DFT results

* cubic hafnium mononitride [Fm-3m], random distribution of Mo on the Hf sublattice, 24% of Hf sites, equivalent to 12.0 per 100 total lattice sites: PBEsol minimum interatomic distance r_min for Mo-Mo pairs 2.74 Å, shortest Mo–Hf distance 2.81 Å, shortest Mo–N distance 2.09 Å, minimum interatomic distance r_min for Hf-Hf pairs 2.98 Å, shortest Hf–N distance 2.10 Å, minimum interatomic distance r_min for N-N pairs 2.90 Å